Simulation summary

Pd3Tl2S2 [R-3m] by r²SCAN → V/N 20.2 Å3/atom